{"compound": "Zr", "space_group": "#194", "system": "substitutional S solute on the Zr site at the (0001) deformation fault (I2)", "method": "PBEsol on r²SCAN geometries", "remark": "not checked against measurements; a lower structure may be missing; may be too low, as whole planes slid", "segregation energy (on the site nearest the fault plane, negative if bound) [eV]": -0.277}